Crystal; Symmetry; Functional; Result
InCsS2; R-3m; r2SCAN+rVV10; computed electronic band gap 2.51 eV
Be3Ni2; I4/mmm; r²SCAN; "modulus of rigidity 98 GPa; elastic modulus (E) 250 GPa"
CsFrSe2; Imm2; r²SCAN; "volumetric mass density 4.24 g/cm^3; formation energy ΔEcp relative to the most competing phases 2 meV/atom"
Bi2AgNaTe4; P2/m; r2SCAN+rVV10; "volumetric mass density 7.22 g/cm^3; formation energy ΔEcp relative to the most competing phases 21 meV/atom; cohesion energy 2.83 eV atom⁻¹"